{"compound": "InMoO", "space_group": "P-421m", "method": "r2SCAN", "formation energy [eV/atom]": -0.91}
{"compound": "BaPdAl2O5", "space_group": "C2", "method": "HSE06", "formation energy [eV/atom]": -2.53}